Simulation summary

The reaction Ru(EtCp)2 → C14H17Ru* + H* (by C-H scission; Ru(EtCp)2 = bis(ethylcyclopentadienyl)ruthenium) at a full inhibitor layer of (dimethylamino)trimethylsilane (bound by SiMe3(NMe2) → SiC5H14N* + ½ H2; 2.2 per nm²) on bare Ru(10-10) (0.92 nm² cell) was studied in r2SCAN+rVV10 (remark: not checked against measurements; its electronic state is in doubt; r2SCAN+rVV10's magnetism here may be an artefact), where its activation barrier (from the adsorbed state) equals 0.81 eV.
The reaction N-H* + HfCp(NMe2)3 → N-Hf(NMe2)3* + CpH (HfCp(NMe2)3 = (cyclopentadienyl)tris(dimethylamido)hafnium) on α-cristobalite SiO₂(101) surface with 4.9 NH₂ groups per nm² (cell footprint 1.63 nm²) was studied in optB88-vdW//r2SCAN+rVV10 (remark: r2SCAN+rVV10 missed its lab check on barriers; a higher saddle may lie on the way; a lower path may exist; the slab has a lower form; the surface is metastable, as it has a lower form), where its activation barrier (from the adsorbed state) equals 1.61 eV and its transition-state energy (relative to the separated reactants) equals 0.53 eV.
The reaction SiMe2(nOct)(NMe2) → SiMe2(nOct)* + NMe2* (SiMe2(nOct)(NMe2) = (dimethylamino)dimethyl(octyl)silane) on amorphous HfO₂ with 6.7 OH/nm² (cell footprint 2.39 nm²) was studied in HSE06-D3(BJ)//r2SCAN+rVV10 (remark: r2SCAN+rVV10 missed its lab check on barriers; includes a rearrangement of the surface; one patch of a glass that a learned potential made), where its activation barrier (from the adsorbed state) equals 1.57 eV.
The reaction [C7H8N]* + Ru(tmm)(CO)3 → [C7H8N]Ru(tmm)(CO)2* + CO (Ru(tmm)(CO)3 = tricarbonyl(trimethylenemethane)ruthenium) at a full inhibitor layer of p-toluidine (bound by toluidine → C7H8N* + ½ H2; 5.6 per nm²), less one molecule per cell, on TiN(100) (clean surface) (cell footprint 1.78 nm²) was studied in optB88-vdW//r2SCAN+rVV10 (remark: not checked against measurements; from a constrained structure, not a true saddle; its electronic state is in doubt), where its activation barrier (from the adsorbed state) equals 9.33 eV.
The reaction C4H9S* → C4H9* + S* at a full inhibitor layer of butanethiol (bound by BuSH → C4H9S* + ½ H2; 5.6 per nm²) on pristine Cu(110) (cell footprint 1.08 nm²) was studied in rev-vdW-DF2//r2SCAN+rVV10 (remark: r2SCAN+rVV10 missed its lab check on layers' densities and losses; other bonds change too), where its activation barrier equals 1.16 eV.
The reaction Si-H* + RuO4 → Si-(RuO4·H)* on H-terminated Si(110) (one H per top-layer Si atom) (cell footprint 1.25 nm²) was studied in rev-vdW-DF2//r2SCAN+rVV10 (remark: r2SCAN+rVV10 missed its lab check on barriers; a lower path may exist; a lower, reacted state exists; an electron probably moves on adsorption), where its activation barrier (from the adsorbed state) equals 0.11 eV.
Within rev-vdW-DF2//r2SCAN+rVV10, the reaction Mo(cht)(CO)2* + H2 → MoH(CO)2(cht·H)* on β-Si3N4(0001) with 6.0 OH and 6.0 NH per nm², carrying the product of Mo(cht)(CO)3 → Mo(cht)(CO)2* + CO (1.50 nm² cell) (remark: not checked against measurements; an approximate top, which may be no true saddle; the precursor's own reaction is doubtful; the slab has a lower form) is found to have an activation barrier (from the adsorbed state) of 1.40 eV and a transition-state energy (relative to the separated reactants) of 1.33 eV.